First-principles data

cubic K2MgZnF6 [Fm-3m, #225] was studied in MS0 (remark: doubtful: it includes the strain energy of another functional's geometry), where its enthalpy of mixing ΔH_mix from the Pm-3m end members KZnF3 and KMgF3 equals 1.056 meV per atom.